Simulation summary

Ir(MeCp)(cod) adsorbed on Ir(211) precovered with 5.5 H per nm², 1.82 nm² cell, cod: 1,5-cyclooctadiene by optB88-vdW//rev-vdW-DF2 (remark: the same calculation in rev-vdW-DF2 missed its lab check on clean surfaces; an adsorbate's ring lies on the surface, and has nearly left its metal; it binds differently on the clean surface) -> shift in adsorption energy vs. the clean surface (positive if weaker) 1.22 eV
hydroxylated monoclinic ZrO2(-111), with 4.5 bridging OH per nm², ordered monolayer of the silanetriol C8H20O3Si (O-H* + R-Si(OH)3 → O-Si(OH)2R* + H2O, R = octyl), 2.25 molecules per nm², 1 per cell by optB88-vdW on rev-vdW-DF2 geometries (remark: not checked against measurements; the silanes aren't cross-linked; protons moved, so the layer isn't quite the equation's product; includes a rearrangement of the surface) -> reaction energy per molecule relative to the uncoated surface and gas-phase molecules (negative = favorable) -2.31 eV
monoclinic gallium oxide, defect pair of zinc at the gallium position and zinc at the gallium position, charge -1, spin 1/2, on the Ga site with 4 O at a mean 1.84 Å and the Ga site with 4 O at a mean 1.84 Å, about Cs symmetry, nucleus: Ga with 4 O at 1.83 to 1.87 Å, 3.55 Å from the atom with the most spin, mean of 2 alike by HSE06 hybrid DFT (remark: the isotropic part lacks core polarization) -> isotropic hyperfine parameter a(⁶⁹Ga) -3.28 MHz, ⁶⁹Ga anisotropic hyperfine parameter b (A∥ = a + 2b) 0.45 MHz
H interstitial close to the Si(111)/SiO2 interface, depth of 2.0 Å in amorphous SiO2 from interface 1, 1 O neighbor(s) in charge state +1, 1 Si neighbor(s) in charge state -1 by HSE06 hybrid DFT (remark: one site in one model; its rebonding leaves an atom further out short of a bond; the defect moves or rebonds away from this site; its depth differs with its charge; this method missed its lab check) -> effective U for charge state 0 0.39 eV